Computed values

Formula, Symmetry, Case, Method, Result
orthorhombic Ni6InPb, Pmm2, -, PBE, lattice constant a 4.274 Å; unit-cell parameter b 5.381 Å; c 4.642 Å
trigonal Cs2AgCrCl6, P-3m1, -2% [11-20] uniaxial strain, HSE06, calculated band gap Eg 3.06 eV
orthorhombic sodium lanthanum titanate, Amm2, -, PBE, conduction-band effective mass 0.85 m_0
tetragonal BaPbSn2O6, P4/mmm, -, PBE, V/N 14.3 Å3/atom
monoclinic GaTaAs2Br2, Pm, -, LDA, calculated band gap Eg 0.31 eV
Y2TaNbO8, P2, -1.5% uniaxial strain along [010], PBE, directionally averaged hole effective mass (harmonic mean) 1.820 m_0; E(ε) − E(0) 1.284 meV atom⁻¹; tension-positive uniaxial stress -2.086 GPa
orthorhombic Zr4NbN5, Immm, -, PBEsol, mean density of states in a window of roughly ±0.2 eV centred on EF 0.371 states/eV per atom
trigonal MgGe2TiTe5, P3m1, +1.5% [1-100]/[0001] shear strain, rev-vdW-DF2, mean density of states in a window of roughly ±0.2 eV centred on EF 0.410 states/eV per atom; spin polarization around the Fermi energy 31.97 %; maximum spin magnetic moment on a single atom 0.246 μB; E(ε) − E(0) 0.150 meV atom⁻¹; τ 0.125 GPa